With r2SCAN+rVV10, we obtain for Zr3TiO [Pm-3m] a cell volume per atom of 18 Å3/atom.
With DFT (r2SCAN), we obtain for Y3Pt8Ga6 [P-6m2] a cell volume per atom of 18 Å3/atom.
With r2SCAN+rVV10, against HSE06's band edges, we obtain for P_{S} in GeS2 [#217] a donor ionization energy ΔED from the conduction band edge of 2.19 eV, an acceptor CTL w.r.t. VBM of 2.10 eV, a deepest defect level measured from the nearest band edge of 1.62 eV, a peak position of the acceptor luminescence band of 1.70 eV and a classical capture barrier of 1.81 eV.
Calculations on Cs2PtTe2S [#2] with r2SCAN+rVV10 yield a calculated density of 5.73 g/cc, an energy above the convex hull of competing phases of 27 meV per atom and an E_coh of 3.54 eV per atom.
Calculations on PaNi [Cmcm] with r2SCAN, from the Fermi surface yield a mean intraband plasma frequency of 4.93 eV.
Calculations on MgInI3 [#63] with hybrid DFT (HSE06) yield a calculated Eg^dir of 3.55 eV and a calculated energy gap including spin-orbit interaction of 3.09 eV.
With hybrid DFT (HSE06), we obtain for NaReO4 [I41/a] a calculated Eg^dir of 5.14 eV.
Calculations on MgMn5O6 [#4] with r2SCANh yield a calculated Eg of 1.9 eV.
Calculations on Ni3In4 [#12] with DFT (r2SCAN) yield a heat of formation of -0.1 eV per atom.
Calculations on the (001) surface plane of AlTiN2 [#123] with the study of adsorption in HSE06+D4 (starting from r2SCAN's structures) yield a H adsorption energy (HSE06+D4) of -0.70 eV.
Calculations on YRhGe2 [Cmcm] with DFT (r2SCAN) yield a shear modulus G of 32 GPa and a Young's modulus (Y) of 87 GPa.
With DFT (r2SCAN), we obtain for the (021) surface of La2Al4O9 [Pbam] a γ_surf of 1.2 J/m^2.
Calculations on Sc2Ni3Si [#194] with DFT (r2SCAN) yield a heat of formation of -0.7 eV per atom.
With DFT (r2SCAN), we obtain for the (0001) surface plane of PdGe64 [#166] a γ_surf of 1.2 J/m^2.
With DFT (r2SCAN), we obtain for the (105) surface plane of Pd2Cu [#139] a γ_surf of 1.7 J/m^2.
With DFT (r2SCAN), we obtain for PbTi(PO4)2 [C2/c] a calculated density of 4.61 g/cc, an energy above the convex hull of competing phases of -10 meV per atom and an E_coh of 5.63 eV per atom.
With DFT (r2SCAN), we obtain for rammelsbergite (NiAs2) a calculated Eg of 0.0 eV. In the lab, it shows a band gap of 0.05 eV (β, rammelsbergite, marcasite type, ceramic, thermal gap, approximate, from data at 400-500 K, resistivity vs temperature).
Calculations on FePt2Zn [#139] with DFT (r2SCAN) yield a shear modulus G of 86 GPa and a Young's modulus (Y) of 227 GPa.
Calculations on the (0001) surface plane of Hf5Pb2B8 [#166] with DFT (r2SCAN) yield a γ_surf of 0.1 J/m^2.
With r2SCANh, we obtain for Ni6Mo2Sb2O17 [#155] a cell volume per atom of 12 Å3/atom.
Calculations on the (11-20) surface plane of YPd2Ga [#194] with RPBE yield a DFT-RPBE adsorption energy E_ads of O of -0.76 eV.
With r2SCAN+rVV10, we obtain for Na4(BH4)3Br [#121] a net magnetic moment μ of 0.0 μB/atom.
With DFT (r2SCAN), we obtain for the (10-17) surface of AgAl4 [R-3m] a vacuum work function of 4.1 eV.
Calculations on the (210) surface plane of Ba3InN [#221] with DFT (r2SCAN) yield a γ_surf of 0.4 J/m^2.
With DFT (r2SCAN), we obtain for Mg3Hf4Co4Cu3Sb7 [#44] a net magnetic moment μ of 0.0 μB/atom.
Calculations on CuInSe2 [#10] with r2SCAN+rVV10 yield an area-averaged γ of the equilibrium crystal shape (ECS) of 0.29 J/m^2, a Wulff area fraction of the main facet family of 49 %, a flatness of the equilibrium crystal habit of 1.64, a crystal elongation from the Wulff construction of 1.76, an ECS sphericity of 0.77 and an energy of formation of a 5 nm nanocrystal of -0.385 eV per atom.
With DFT (r2SCAN), we obtain for Ti5TaO3 [#157] a net magnetic moment μ of 0.0 μB/atom.
Calculations on LiNbO3-type MgTiO3 with GW (G₀W₀@r2SCAN) yield a calculated Eg of 5.7 eV. As measured, MgTiO3 (R-3) has a band gap of 3.7 eV (298 K).
Calculations on Ti3SiC2 [#194] with DFT (r2SCAN) yield a shear modulus G of 149 GPa and a Young's modulus (Y) of 356 GPa. As measured, it has a shear modulus of 143 GPa (polycrystal, ultrasound) and a Young's modulus of 339 GPa.
Calculations on LaSb3S6 [#14] with DFT (r2SCAN) yield a calculated density of 4.50 g/cc, an energy above the convex hull of competing phases of 14 meV per atom and an E_coh of 3.76 eV per atom.
Calculations on Ti2AgGa2Al3 [#47] with DFT (r2SCAN) yield a cell volume per atom of 16 Å3/atom.
Calculations on the (010) surface plane of Ac2S3 [#62] (atoms: as cut) with DFT (r2SCAN) yield a semi-local DFT ionization potential (IP) of 4.41 eV and an electron affinity χ from a semilocal functional of 2.73 eV.